Calculated properties

[DFT (r2SCAN)] orthorhombic vanadium pentoxide (space group Pmmn, no. 59), +0.5% (001) biaxial strain: lattice constant a = 3.559 Å, lattice constant b = 11.58 Å, lattice constant c = 4.331 Å, density = 3.385 g/cm³, mean distance to the nearest neighbour = 1.689 Å, shortest distance from O to its first shell of neighbours = 1.574 Å; vs observed: V2O5 (oP14, Pmmn): a = 11.52 Å (on the paper's own axes); unstrained V2O5 (α, Pmmn): density 3.4 g/cm³
[PET-MAD-S 1.6 (machine-learned potential)] NaSe (space group Immm): volume = 25 Å³/atom
[GAM] Pb2AlTaO6 (space group Fm-3m) (remark: without LO-TO splitting): top optical phonon = 763 cm-1
[MS0] Cs2AlF5 (space group P4/mmm): mean electron mass = 0.67 m_e
[DFT (r2SCAN)] monoclinic Be2Si2PBi3 (space group C2, no. 5): hole mass (harmonic mean over directions) = 0.145 m_e
[DFT (LDA)] orthorhombic In2GeCl2Br2 (space group Immm, no. 71): mean electron mass = 0.41 m_e
[DFT (PBEsol)] rhombohedral ordered In0.2Ga0.8P0.8Sb0.2 (space group R3m, no. 160), in the unit cell of InGa4As4Sb: density of states within about 0.2 eV of the Fermi level = 0.118 states/eV per atom
[hybrid DFT (HSE06)] WAlS4 (space group Cmmm), +1.8% shear strain between [100] and [001]: density of states within about 0.2 eV of the Fermi level = 0.439 states/eV per atom, energy relative to the unstrained cell = 1.346 meV/atom, shear stress = 1.260 GPa
[MACE-MPA-0 (machine-learned potential)] rhombohedral CdB2SiO6 (space group R-3, no. 148): energy of formation = -2.4 eV/atom
[DFT (LDA)] tetragonal ordered InP0.4As0.4Sb0.2 (space group I-4m2, no. 119): volume = 28 Å³/atom
[rVV10] LuHBr2 (space group P63/mmc): mean electron mass = 0.75 m_e
[DFT (PBEsol)] Mn4Fe3Ni (space group P4/mmm): lowest optical phonon at the zone centre (negative if imaginary) = 123.4 cm⁻¹
[DFT (r2SCAN)] tetragonal WPtAg (space group P4/nmm, no. 129), +1.2% (001) biaxial strain: volume = 16 Å³/atom
[SevenNet-0 (machine-learned potential)] orthorhombic W3Nb (space group Pmm2, no. 25): lowest optical phonon at the zone centre (negative if imaginary) = 65.63 cm⁻¹
[HSEsol] monoclinic ZrS2 (zirconium disulfide) (space group P21/m, no. 11): computed band gap = 1.6 eV; vs observed: ZrS2 (C6, P-3m1): band gap 1.68 eV (indirect)
[DFT (PBEsol)] triclinic ZnPbSn2P3Sb (space group P1, no. 1): lowest optical phonon at the zone centre (negative if imaginary) = 50.02 cm⁻¹
[WC] tetragonal ordered La2YSn0.5Si0.5C (space group I4/mmm, no. 139): density of states within about 0.4 eV of the Fermi level = 0.549 states/eV per atom
[hybrid DFT (HSE06)] rhombohedral ZnAlAsS (space group R3m, no. 160), -2.4% (0001) biaxial strain: computed smallest direct gap = 2.263 eV
[DFT (PBEsol)] ZnGaAlSeS2Te (space group P1): energy of formation = -0.7 eV/atom
[hybrid DFT (HSE06)] tetragonal BaSr2MgO (space group P4/mmm, no. 123) (remark: doubtful: the cell and its end members may not have kept one structure): energy of mixing from Ba3MgO and Sr3MgO in the Pm-3m structure = -1.358 meV/atom
[DD-r²SCANH] Li3TaSe2Te2 (space group Cmm2): computed band gap = 3.8 eV
[DFT (PBEsol)] Ta4ZrVN6 (space group P-6) (remark: without LO-TO splitting): top optical phonon = 703 cm-1
[DFT (r2SCAN)] cubic LaYCd2 (space group Fm-3m, no. 225): energy of formation = -0.4 eV/atom
[rev-vdW-DF2] tetragonal SrMg2Sn2 (space group I4/mmm, no. 139): computed band gap = 0.0 eV